As measured, ZnS (P63mc) has a band gap of 3.85 eV (4H). At the GLLB-SC level, 4H-zinc sulfide shows a calculated energy band gap of 3.7 eV.
At the DFT-LDA level, a sheet of NbS2H shows a calculated min. direct gap of 2.758 eV.
Experimentally, CrB (Cmcm) has a formation enthalpy of -75.4 kJ/mol (orthorhombic). At the r2SCAN meta-GGA level, orthorhombic chromium monoboride shows a formation energy per atom of -0.4 eV/atom.
At the DFT (PBEsol) level, Sc2SeSF2 (space group Pmm2) (SL with (m, n) = (3, 3)) shows a harmonic average of the effective mass of holes over crystal directions of 0.481 m_0.
According to HSE06 hybrid DFT, Rb4CuAgP2 (space group Amm2) (SL with (m, n) = (2, 2)) has a mean atomic volume of 31 A^3/atom.
At the HSE06 hybrid DFT level, InSn (space group P-3m1) (2 + 2 superlattice) shows a density of states within about 0.4 eV of the Fermi energy of 0.480 states/eV per atom.
At the r2SCAN+rVV10 level, TaPd2Ni (space group I4/mmm) shows a mean atomic volume of 14 A^3/atom.
At the AM05 level, Y2Co3RuSi2Ge2 (space group Pmm2) (SL with (m, n) = (1, 1)) (remark: doubtful) shows a largest local spin magnetic moment μ_spin of 0.115 Bohr magnetons.